## InP, Au_In center, charge +1, spin 3/2, about Td symmetry, nucleus: In with 4 P at 2.56 Å, 7.24 Å from the atom with the most spin, mean of 12 alike
hybrid DFT (HSE06) results
remark: the ground state is unsure; the isotropic part lacks core polarization
isotropic part of the ¹¹⁵In hyperfine interaction: -1.82 MHz
¹¹⁵In dipolar hyperfine coupling T (A∥ = A_iso + 2T): 0.50 MHz

## InGaZnO4 (P2/m), Tc on Ga's site, Ga and Zn ordered in rows, charge 0, spin 2, about Cs symmetry, nucleus: In with 6 O at 2.15 to 2.29 Å, 3.77 Å from the atom with the most spin
DD-PBE0 on HSE06 geometries results
remark: the isotropic part lacks core polarization
isotropic part of the ¹¹⁵In hyperfine interaction: 9.81 MHz
¹¹⁵In dipolar hyperfine coupling T (A∥ = A_iso + 2T): 0.72 MHz

## c-In2O3, (Al_In + Mo_In) complex, charge +2, spin 1/2, on the In site with 6 O at a mean 2.18 Å and the In site with 6 O at a mean 2.19 Å, about C1 symmetry, nucleus: In with 6 O at 2.15 to 2.42 Å, 3.43 Å from the atom with the most spin
r2SCAN on HSE06 geometries results
remark: rough, as it's sensitive to the k-mesh; the isotropic part lacks core polarization
isotropic part of the ¹¹⁵In hyperfine interaction: 55.6 MHz
¹¹⁵In dipolar hyperfine coupling T (A∥ = A_iso + 2T): 0.87 MHz

## monoclinic Ga2O3, (In_Ga + V_Ga) complex, charge -1, spin 1, on the Ga site with 4 O at a mean 1.84 Å and the Ga site with 6 O at a mean 2.00 Å, about Cs symmetry, nucleus: In with 6 O at 2.08 to 2.23 Å, part of the defect, 3.51 Å from the atom with the most spin
hybrid DFT (HSE06) results
remark: the isotropic part lacks core polarization
isotropic part of the ¹¹⁵In hyperfine interaction: -0.21 MHz
¹¹⁵In dipolar hyperfine coupling T (A∥ = A_iso + 2T): 0.17 MHz

## monoclinic HfO2 (P21/c), In on Hf's site next to interstitial Li, charge -1, spin 1/2, about C1 symmetry, nucleus: In with 7 O at 2.14 to 2.42 Å and 1 Li at 2.42 Å, part of the defect, 4.95 Å from the atom with the most spin
PBEsol on HSE06 geometries results
remark: this charge is never the stable one; the isotropic part lacks core polarization
isotropic part of the ¹¹⁵In hyperfine interaction: 48.7 MHz
¹¹⁵In dipolar hyperfine coupling T (A∥ = A_iso + 2T): 0.07 MHz